DFT results

ordered CdSe0.8S0.2 [P3m1, #156], V_Se center, site 1b at 1/3 2/3 0.82 by r2SCAN+rVV10 with HSE06 band edges (remark: further charges may be stable) => zero-phonon line (ZPL) for hole capture at q = +1 1.20 eV, d_FC (hole capture, initial charge state +1) 0.47 eV, mean phonon energy ħω for hole capture at q = +1 8 meV, lower-bound estimate of the Huang–Rhys parameter S for hole trapping in charge state +1 62.0, crossing-point barrier for nonradiative multiphonon hole capture by the center in charge state +1 0.29 eV, emission peak energy for radiative hole capture in charge state +1 0.73 eV
InAsS3 [Cmc21, #36], Se_As center by r2SCAN+rVV10 with HSE06 band edges (remark: further charges may be stable) => zero-phonon energy for electron capture at a centre of charge +1 0.80 eV, relaxation energy E_rel (electron capture, initial charge +1) 0.80 eV, average vibrational quantum for electron capture by a centre of charge +1 19 meV, lower-bound estimate of the Huang–Rhys parameter S for electron trapping in charge state +1 41.9, classical barrier height E_b for radiationless electron capture at defect charge +1 0.00 eV
anhydrite (CaSO4) [Cmcm], Cl on O's site, site 8g at 0.17 0.51 0.25 by r2SCAN with HSE06 band edges => zero-phonon energy for electron capture at a centre of charge 0 4.17 eV, relaxation energy E_rel (electron capture, initial charge 0) 2.10 eV, average vibrational quantum for electron capture by a centre of charge 0 66 meV, lower-bound estimate of the Huang–Rhys parameter S for electron trapping in charge state 0 32.1, classical barrier height E_b for radiationless electron capture at defect charge 0 0.51 eV, PL peak position for radiative electron capture by the 0 charge state 2.07 eV
Au2(Se2O5)(SeO3)2 [C2/c, #15], V_Au center, site 4c at 0.25 0.25 0 by r2SCAN with HSE06 band edges (remark: further charges may be stable) => zero-phonon line (ZPL) for hole capture at q = 0 1.55 eV, d_FC (hole capture, initial charge state 0) 1.30 eV